DFT results

Formula	System	Functional	Remark	Result
non-crystalline In–Ga–Zn oxide with [In]:[Ga]:[Zn] = 1:4:1	O atom (bonded to 3 Ga; 3.89 Å from the defect) at interstitial H (charge +1; as a hydroxyl; nearest metals Ga at 2.4 Å, Ga at 2.4 Å, Ga at 2.8 Å, Zn at 2.9 Å and Ga at 3.0 Å)	HSE06 on r2SCAN geometries	such values missed their lab check; a learned potential made the glass	¹⁷O quadrupole coupling C_Q (eQV_zz/h) 5.99 MHz
Ga2O3 in the amorphous phase	O atom (bonded to 3 Ga at 1.83 to 1.89 Å), defect-free, melt-quenched sample 5	LAK on r2SCAN geometries	such values missed their lab check; a learned potential made the glass	¹⁷O quadrupole coupling C_Q (eQV_zz/h) 3.94 MHz
non-crystalline In–Ga–Zn oxide with [In]:[Ga]:[Zn] = 4:1:1	O atom (bonded to 2 In and 2 Zn; 3.53 Å from the defect) at interstitial H (charge +1; as a hydroxyl; nearest metals In at 2.5 Å, Zn at 2.5 Å, In at 2.6 Å, In at 2.8 Å and In at 3.0 Å)	r2SCAN	such values missed their lab check; a learned potential made the glass	¹⁷O quadrupole coupling C_Q (eQV_zz/h) -2.03 MHz; EFG asymmetry parameter η 0.41
indium zinc oxide (amorphous, 2 In per 1 Zn)	O atom (bonded to 1 In and 2 Zn; 2.60 Å from the defect) at an O vacancy holding one H (charge -1; as H on metal; the missing O was bonded to 2 In and 2 Zn; nearest metals Zn at 1.8 Å, In at 1.8 Å, Zn at 2.3 Å, In at 2.3 Å and Zn at 3.3 Å)	HSE06 on r2SCAN geometries	such values missed their lab check; a learned potential made the glass; the structure isn't a minimum in HSE06; it may ionize in a larger cell; metals trap two of the electrons, and in HSE06 such forms are almost never as stable as charge +1	¹⁷O quadrupole coupling C_Q (eQV_zz/h) 3.81 MHz
amorphous In-Ga oxide (In:Ga = 2:1)	O atom (bonded to 4 In; 3.07 Å from the defect) at interstitial H (charge -1; as H on metal; nearest metals In at 2.0 Å, In at 2.0 Å, Ga at 3.0 Å, Ga at 3.2 Å and In at 3.5 Å)	LAK on r2SCAN geometries	such values missed their lab check; a learned potential made the glass; usually not the lowest form at this charge; includes a lasting rearrangement of the glass	¹⁷O quadrupole coupling C_Q (eQV_zz/h) 1.92 MHz
amorphous In-Ga oxide (In:Ga = 1:5)	O atom (bonded to 4 Ga; 2.43 Å from the defect) at an O vacancy (charge +2; the missing O was bonded to 1 In and 2 Ga; nearest metals Ga at 2.2 Å, Ga at 2.4 Å, Ga at 2.8 Å, Ga at 2.8 Å and In at 2.9 Å)	r2SCAN	such values missed their lab check; a learned potential made the glass	¹⁷O quadrupole coupling C_Q (eQV_zz/h) 3.51 MHz; EFG asymmetry parameter η 0.49
non-crystalline In–Ga–Zn oxide with [In]:[Ga]:[Zn] = 3:1:1	O atom (bonded to 3 In and 1 Zn; 3.50 Å from the defect) at an O vacancy with one H 2.8 Å away (charge -1; as H on metal; the missing O was bonded to 3 In; the metals nearest to the vacant site are In at 1.6 Å, In at 1.8 Å, In at 2.3 Å, In at 3.2 Å and Ga at 3.6 Å)	r2SCAN	such values missed their lab check; a learned potential made the glass; it may ionize in a larger cell; metals trap two of the electrons, and in HSE06 such forms are almost never as stable as charge +1	¹⁷O quadrupole coupling C_Q (eQV_zz/h) 3.26 MHz; EFG asymmetry parameter η 0.49
melt-quenched amorphous InGaZnO4 (quench rate 3 K/ps)	O atom (bonded to 1 In, 1 Ga and 1 Zn; to 1 In, 2 Ga and 1 Zn without the defect; 2.69 Å from the defect) at an O vacancy holding one H (charge -1; as H on metal; the missing O was bonded to 3 Ga; nearest metals Ga at 1.7 Å, Ga at 2.0 Å, Ga at 2.2 Å, Ga at 3.0 Å and Zn at 3.3 Å)	HSE06 on r2SCAN geometries	such values missed their lab check; a learned potential made the glass; metals trap two of the electrons, and in HSE06 such forms are almost never as stable as charge +1	¹⁷O quadrupole coupling C_Q (eQV_zz/h) 4.45 MHz
indium gallium oxide (amorphous, 1 In per 1 Ga)	O atom (bonded to 2 In and 1 Ga; 3.00 Å from the defect) at interstitial H (charge -1; as H on metal; nearest metals Ga at 1.7 Å, In at 1.8 Å, Ga at 2.7 Å, In at 3.1 Å and Ga at 3.3 Å)	r2SCAN	such values missed their lab check; a learned potential made the glass; usually not the lowest form at this charge; includes a lasting rearrangement of the glass	¹⁷O quadrupole coupling C_Q (eQV_zz/h) 5.98 MHz; EFG asymmetry parameter η 0.46
gallium zinc oxide (amorphous, 1 Ga per 2 Zn)	O atom (of a hydroxyl; neighbours Zn at 2.00 Å (which has 4 O), Zn at 2.03 Å (3 O), Zn at 2.05 Å (4 O); H at 0.998 Å; 1.0 Å from the defect) at interstitial H (charge -1; as a hydroxyl; nearest metals Zn at 2.4 Å, Zn at 2.4 Å, Zn at 2.4 Å, Zn at 2.7 Å and Ga at 2.9 Å)	LAK on r2SCAN geometries	such values missed their lab check; a learned potential made the glass; it may ionize in a larger cell; metals trap two of the electrons, and in HSE06 such forms are almost never as stable as charge +1; includes a lasting rearrangement of the glass	¹⁷O quadrupole coupling C_Q (eQV_zz/h) -4.94 MHz; EFG asymmetry parameter η 0.55
gallium zinc oxide (amorphous, 5 Ga per 1 Zn)	O atom (bonded to 4 Ga at 1.87 to 2.20 Å), defect-free, melt-quenched sample 4	LAK on r2SCAN geometries	such values missed their lab check; a learned potential made the glass; the sign means little, as η is near 1	¹⁷O quadrupole coupling C_Q (eQV_zz/h) 2.90 MHz
indium gallium oxide (amorphous, 1 In per 2 Ga)	O atom (bonded to 4 Ga; 3.28 Å from the defect) at interstitial H (charge -1; as a hydroxyl; nearest metals Ga at 2.4 Å, Ga at 2.4 Å, Ga at 2.5 Å, In at 2.6 Å and Ga at 3.1 Å)	r2SCAN	such values missed their lab check; a learned potential made the glass; metals trap two of the electrons, and in HSE06 such forms are almost never as stable as charge +1; includes a lasting rearrangement of the glass	¹⁷O quadrupole coupling C_Q (eQV_zz/h) -3.00 MHz; EFG asymmetry parameter η 0.37